Simulation summary

formula & space group & case & functional & remark & calculated energy gap [eV] & experimental value \\
\hline
Cd2PI & R3m & -1.5% biaxial strain in the (0001) plane, other dimensions held & PBE+D3 & doubtful: the gap is so narrow that the bands may be crossed or inverted & 0.02 & - \\
YTaO4 & P-4m2 & - & LDA & - & 2.67 & YTaO4 (phase not stated): optical gap = 5.2 eV (luminescence excitation spectrum) \\